Gd3Pt4Se (P4/mmm, #123) | r2SCAN meta-GGA | magnetic moment per atom 0.9 μB/atom
CdCl2-type NiO2 | HSE06 hybrid DFT | calculated band gap 2.6 eV
CaIr4CdB4 (F222, #22) | r2SCAN meta-GGA | modulus of rigidity 58 GPa | Young modulus 159 GPa
kesterite-type Cu2ZnGeTe4, temperature: 300, doping: 20 | r2SCAN with spin-orbit coupling | transport effective mass of electrons for n = 10²⁰ cm⁻³ at 300 K 0.33 m_0 | peak thermoelectric power factor (PF) for electrons at 300 K with a constant relaxation time of 10 fs 3.9 μW/(cm K²) | n-type PF_max (best axis, 300 K, τ = 10 fs) 4.2 μW/(cm K²) | p-type conductivity mass at 300 K and a doping level of 10²⁰ cm⁻³ 0.45 m_0 | peak thermoelectric power factor (PF) for holes at 300 K with a constant relaxation time of 10 fs 4.5 μW/(cm K²) | doping-optimized p-type power factor along the most favorable axis at 300 K for a 10 fs scattering time 4.7 μW/(cm K²)
Li2Au2Si (Fdd2) | r2SCAN meta-GGA | enthalpy of formation -0.4 eV/atom
KCN (P63mc, #186) | r2SCAN meta-GGA | mean atomic volume 31 Å³/atom
vacancy-ordered double perovskite K2SnBr6 (Fm-3m, #225) | vdW-DF3-opt2 | magnetic moment per atom 0.0 μB/atom
MnFeO3 (Cc, #9) | HSE06 hybrid DFT | highest magnetic moment on any atom 3.91 μ_B | net magnetization 0.00 T